Boltzmann equation in PET-MAD, on a structure that the potential relaxed and DFT didn't gives rhombohedral NaRbI2 in R-3m, No. 166 (temperature: 200) a MLIP-BTE fraction of phonon thermal conductivity arising from intermode tunneling at 200 K of 7 %, a relative weight of the four-phonon channel in the scattering of phonons that carry heat, from MLIP-based Boltzmann transport at 200 K of 16 % and a Λ_50 at 200 K (phonon BTE, MLIP) of 8.7 nm.